{"compound": "HfGe2Si3N8", "space_group": "Pm", "method": "GGA-PBEsol", "D_calc [g/cc]": 5.153, "mean distance to the closest neighbouring atom [Å]": 1.779, "lattice constant a [Å]": 7.826, "lattice parameter b [Å]": 3.045, "lattice parameter c [Å]": 7.835, "lattice parameter β (conventional cell) [°]": 116.2}
{"compound": "ZrSnSe₄", "system": "two-dimensional crystal, -1.2% uniaxial strain in its plane, at right angles to a shortest lattice vector", "method": "GGA-PBE", "DOS within ~0.2 eV of E_F [states/eV per atom]": 0.208, "total energy per atom referenced to zero strain [meV atom⁻¹]": 0.634, "uniaxial stress as force per unit width (positive for tension) [N/m]": -0.451}
{"compound": "ordered InTe₀.₅Se₀.₅", "space_group": "R3m", "method": "PET-MAD-S 1.6+D3(BJ) (machine-learned potential)", "cell volume per atom [Å³ per atom]": 32.2}
{"compound": "ordered In₀.₅GaAl₀.₅O₃", "space_group": "R3", "method": "WC", "cell volume per atom [Å³ per atom]": 10.2}
{"compound": "Sc2GaN3", "space_group": "P-3m1", "system": "+0.5% biaxial strain in the (0001) plane", "method": "GGA-PBEsol", "total energy per atom referenced to zero strain [meV atom⁻¹]": 0.697, "average in-plane stress (σ_xx + σ_yy)/2 (tensile > 0) [GPa]": 2.415}
{"compound": "ordered MoSe₁.₅Te₀.₅", "system": "two-dimensional crystal", "method": "DFT-LDA", "theoretical bandgap [eV]": 1.31}
{"compound": "ScPdSb", "space_group": "F-43m", "system": "on the lattice of ScNiSb", "method": "GGA-PBEsol", "mean distance to the closest neighbouring atom [Å]": 2.613, "average distance from the Pd site to its 8 nearest neighbors [Å]": 2.613}
{"compound": "Ag₂InSn", "space_group": "Cmmm", "system": "+1% biaxial strain in the (010) plane", "method": "GGA-PBE", "cell volume per atom [Å³ per atom]": 21.8}
{"compound": "GeBiSbSe₄", "space_group": "I4̄m2", "method": "GGA-PBE", "cell volume per atom [Å³ per atom]": 27.6}
{"compound": "GeSiCSn", "space_group": "P3m1", "system": "+2.4% uniaxial strain along [0001]", "method": "MACE-MPA-0 (machine-learned potential)", "total energy per atom referenced to zero strain [meV atom⁻¹]": 4.303, "σ_uniaxial (tensile > 0) [GPa]": 2.937}
{"compound": "Pt₂BeSi", "space_group": "Fm3̄m", "system": "on the lattice of Pt2BeGa", "method": "optB88-vdW", "theoretical bandgap [eV]": 0.00}
{"compound": "Co₃PtSi₄", "space_group": "R3", "method": "DFT-LDA", "remark": "doubtful: it includes the strain energy of another functional's geometry", "E_f [eV/atom]": -0.60}